Simulation summary

compound & space group & system & functional & remark & net moment [μB/atom] \\
\hline
WTi2VO8 & Pmmm & - & SCAN & - & 0.19 \\
MnS & I$\bar{4}$m2 & under biaxial strain of -2% in the (001) plane & DFT-PBEsol & - & 0.00 \\
RuHfSr$_2$O$_6$ & C2/m & - & DFT-PBE & - & 0.20 \\
2H-BaMnO$_{3}$ & P6$_{3}$/mmc & FM & DFT-PBE & - & 0.60 \\
Co2PdGe & Fm-3m & on the lattice of Co2NiGe & DFT-PBE & - & 0.56 \\
ErSb & Fm$\bar{3}$m & with the lattice vectors of ErAs & TPSS & - & 1.43 \\
La$_{4}$AgCrO$_{8}$ & Cmmm & - & PBE+U & - & 0.00 \\
Nb6Fe6CuZn16 & Fm-3m & - & DFT-PBE & - & 0.45 \\
MnHfO$_{3}$ & R3c & - & DFT-PBEsol & not the ground state & 1.00 \\
WReSe$_{4}$ & P$\bar{6}$m2 & - & DFT (r2SCAN) & - & 0.17 \\
VTaSe$_{4}$ & P$\bar{6}$m2 & -3% biaxial (0001) strain at constant perpendicular cell length & PBE+D3(BJ) & - & 0.16 \\
LuFe$_{6}$Ge$_{3}$Si$_{3}$ & P$\bar{6}$m2 & FM & DFT (r2SCAN) & - & 0.92 \\